DFT results

According to MS1, VMoNi<sub>10</sub> intermetallic (space group P-1) has a density of states within about 0.4 eV of the Fermi level of 1.044 states/eV per atom.

At the DFT-LDA level, MoGaOCl<sub>4</sub> (space group C2) (remark: doubtful: it includes the strain energy of another functional's geometry) shows a formation energy of -1.22 eV per atom.

At the DFT (PBEsol) level, BSi<sub>2</sub>As (space group I-42d) (pressurized to 4.5 GPa) shows a volume of 15.5 Å³ per atom.

According to MS1, ScSbTi<sub>4</sub>O<sub>11</sub> (space group Cm) has a calculated smallest direct gap of 2.265 eV.

According to r2SCAN+SOC, SrMg2Zn2Ga2 (space group R-3m) (remark: doubtful: it includes the strain energy of another functional's geometry) has a formation energy of -0.33 eV per atom.

At the r2SCAN meta-GGA level, BaIr<sub>2</sub>Sb<sub>2</sub> (barium iridium antimonide) (space group I4/mmm) shows a density of states within about 0.2 eV of the Fermi level of 0.514 states/eV per atom, a shear modulus (Hill average) of 35.80 GPa, a Young's modulus (Hill average) of 92.64 GPa, an elastic constant C11 of 148.4 GPa, an elastic constant C12 of 59.72 GPa and an elastic constant C13 of 53.09 GPa.

At the HSE06 hybrid DFT level, CuAu-ordered GaAlN2 (space group P-4m2) (at 6 GPa) shows a calculated smallest direct gap of 4.410 eV.

At the HSE06+D3(BJ) level, HfSSe (space group P3m1) (pressurized to 4 GPa) shows a calculated band gap of 0.62 eV.

According to DFT (PBEsol), LaZnGa intermetallic (space group P4/nmm) (remark: without LO-TO splitting) has a highest zone-center phonon frequency of 186 cm⁻¹.

At the vdW-DF level, Y<sub>2</sub>Ru<sub>4</sub>Ge<sub>2</sub>AsP (space group Amm2) shows a formation energy of -0.68 eV per atom.

At the DFT-LDA level, Ge<sub>2</sub>SnTe<sub>3</sub>S (space group Cm) (remark: doubtful: it includes the strain energy of another functional's geometry) shows a formation energy of -0.15 eV per atom.

According to mBEEF, InCu<sub>3</sub> intermetallic (space group P-6m2) has a volume of 14.4 Å³ per atom.

According to r2SCAN meta-GGA, NaAgCaSnS<sub>4</sub> (space group I-4) has a formation energy of -1.05 eV per atom.

According to HSE06 hybrid DFT, Ti<sub>4</sub>Bi<sub>2</sub>Sb<sub>5</sub>As (space group Amm2) (-2.4% (010) biaxial strain) has a density of states within about 0.4 eV of the Fermi level of 0.268 states/eV per atom, an energy relative to the unstrained cell of 16.22 meV/atom and a mean in-plane stress, positive in tension of -5.325 GPa.

At the DFT-LDA level, MgHg<sub>2</sub>Te<sub>3</sub> (magnesium mercury telluride) (space group P3m1) shows a calculated band gap of 0.00 eV.

At the HSE06 hybrid DFT level, Ag<sub>2</sub>Rh<sub>3</sub>Zn intermetallic (space group P4/mmm) shows a net magnetic moment of 0.49 μB per atom.

At the r2SCAN meta-GGA level, Y<sub>2</sub>In<sub>2</sub>GaN<sub>5</sub> (yttrium indium gallium nitride) (space group R-3m) (-2.25% (10-10) biaxial strain) (remark: without LO-TO splitting) shows a highest zone-center phonon frequency of 620 cm⁻¹.

According to PET-OMat-S (machine-learned potential), Ag<sub>3</sub>SbO<sub>4</sub> (space group P-43n) (+1% strain applied along the [110] axis) has a volume of 16.0 Å³ per atom.

At the PET-MAD-S 1.6 (machine-learned potential) level, TaNb<sub>5</sub>Mo<sub>4</sub>Rh<sub>2</sub> intermetallic (space group I4/mmm) shows a formation energy of -0.28 eV per atom.

According to optB86b-vdW, Ti4Zn (space group I4/mmm) (+2.4% biaxial strain in the (100) plane) has a density of states within about 0.2 eV of the Fermi level of 1.308 states/eV per atom.

At the HSE06 hybrid DFT level, K<sub>4</sub>AuCl<sub>3</sub> (potassium gold chloride) (space group Pm-3m) shows a lattice constant a of 6.479 Å, a density of 2.807 g/cm³, a mean distance to the nearest neighbour of 3.239 Å and a mean distance from K to its 6 nearest neighbours of 3.239 Å.

According to DFT-LDA, FePdP (iron palladium phosphide) (space group P4/nmm) (remark: doubtful: it includes the strain energy of another functional's geometry) has a formation energy of -0.59 eV per atom.

At the HSE06 hybrid DFT level, VNb<sub>2</sub> intermetallic (space group P-3m1) (remark: doubtful: it includes the strain energy of another functional's geometry) shows a formation energy of 0.09 eV per atom.

According to r2SCAN meta-GGA, RbSnSb (rubidium tin antimonide) (space group R3m) has a lowest optical phonon at the zone centre (negative if imaginary) of 59.23 cm⁻¹, a mean lattice thermal conductivity at 300 K of 2.573 W/(m K), a lattice thermal conductivity across the c axis at 300 K of 2.864 W/(m K), a lattice thermal conductivity along the c axis at 300 K of 1.991 W/(m K) and a mean lattice thermal conductivity at 300 K with a single isotope of each element of 2.615 W/(m K).